Simulation summary

CsRbMn2Br6 (P-6m2) was studied in DFT-PBEsol (remark: not the ground state), where its volume equals 30.9 Å³ per atom.
The F_O defect (6-fold site) in Ca6PtO8 (Fm-3m) (1 out of 32) was studied in DD-r2SCANH, where its computed widest gap near the Fermi level equals 2.983 eV, its net spin moment of the cell equals 1 μB and its largest spin moment on one atom equals 0.160 μB.
Within MACE-MPA-0 (machine-learned potential), Ta2Nb5 (R-3m) is found to have a bulk modulus of 172 GPa.
Within r2SCAN+D3(BJ), the (001) surface of MgB2C2 (Pnnm) (8.3 Å film) is found to have a surface energy of 2.88 J/m².
A (11-20) film of Co2Ni7 (about 8 Å thick ({211} on the underlying cubic axes)) was studied in optB88-vdW, where its density of states within about 0.2 eV of the Fermi level equals 1.323 states/eV per atom, its spin polarisation near the Fermi level equals -73.72 % and its largest spin moment on one atom equals 1.749 μB.
The Ni_V defect in B2 VRu (1 out of 16) was studied in rMS-RPBEl, where its density of states within about 0.4 eV of the Fermi level equals 1.220 states/eV per atom.
Within DFT-PBEsol, the Cr_Si defect in pyrite-type SiN2 (1 out of 16) is found to have a net spin moment of the cell of 2 μB and a largest spin moment on one atom of 1.822 μB.
Within DFT (LDA), a freestanding sheet of SnGeSSe3 (P21/m) (thickness 1 layer) is found to have an energy of formation of -0.22 eV per atom.
a (110)-oriented Ag3Cu surface (P4/mmm) (slab thickness = 4.0 Å) was studied in WC (remark: doubtful), where its density of states within about 0.2 eV of the Fermi level equals 0.262 states/eV per atom.
Within MS-PBEl, the neutral Mg_Si defect (site 1 of 2) in magnesium silicide (P-62m) (54 atoms per supercell) is found to have a density of states within about 0.4 eV of the Fermi level of 0.244 states/eV per atom.
Within HISS+SOC, tantalum nitride (I41md) is found to have a computed smallest direct gap of 1.186 eV.
The (001) surface of FeSeS (P213) (8.3 Å film) was studied in DFT-PBEsol, where its computed smallest direct gap equals 0.403 eV.
a (11-20)-oriented TlCrVI6 surface (P312) (slab thickness = 14.2 Å) was studied in DFT-HSE06, where its electron affinity equals 4.76 eV.
Within DFT (LDA), a (110)-oriented MgMnRhPt surface (F-43m) (slab thickness = 8.6 Å) is found to have a net moment of 1.04 μB per atom.
Within HSE12, Hf2Zr6ON (Fm-3m) (remark: doubtful: it includes the strain energy of another functional's geometry) is found to have an energy of mixing from HfZr3O and HfZr3N in the Pm-3m structure of -10.71 meV/atom.
The Ag_Au defect (5-fold site) in Ba2Au3Zn4Ge (P-4m2) (x_Ag = 16.7%) was studied in DFT-r2SCAN, where its lattice constant a equals 4.667 Å, its lattice constant c equals 10.39 Å, its mean distance from the doped site to its 5 nearest neighbours equals 2.690 Å and its change in volume per atom equals 0.774 %.
Within optPBE-vdW, Br substituting for S (next to 4 Cd) in Cd4ZnS5 (I-4) (1 in 15) is found to have a substitution energy of 0.63 eV.
Within DFT-PBEsol, the (001) surface of MnAsSe (P21/c) (10.7 Å film) is found to have a computed band gap of 0.00 eV.
Within DFT-HSE06, gamma-magnesium orthosilicate is found to have a computed widest gap near the Fermi level of 6.998 eV and a computed gap between filled and empty levels of 6.998 eV. Experimentally, Mg2SiO4 (forsterite, Pnma) has a band gap of 8.7 eV (300 K, normal-incidence specular reflectance).
Within DFT-PBEsol, Ag substituting for Cu (next to 4 Al, 4 Cu and 3 Ir) in Ir3Cu4Al3 (P-1) (1 in 12) is found to have a density of states within about 0.4 eV of the Fermi level of 0.454 states/eV per atom.
The neutral Vac_C defect (next to 6 Ta) in Ta3Nb3W2C4 (P3m1) (48 atoms per supercell) was studied in DFT-r2SCAN, where its mean outward shift of the defect site's first shell of neighbours equals 0.022 Å and its largest shift of a host atom equals 0.029 Å.
Within r2SCAN+SOC, HfCrAl6 (P4/mmm) is found to have a density of states within about 0.4 eV of the Fermi level of 0.316 states/eV per atom, a largest spin moment on one atom of 2.922 μB and a largest orbital moment on one atom, in size of 0.004 μB.
Within DFT-HSE06, a (010)-oriented MgCdS2 surface (Pmmn) (slab thickness = 7.9 Å) is found to have a computed smallest direct gap of 2.157 eV.
Within DFT-HSE06, a (110)-oriented Mg5La4Y surface (P4/mmm) (slab thickness = 11.0 Å) (remark: doubtful) is found to have a density of states within about 0.2 eV of the Fermi level of 0.910 states/eV per atom.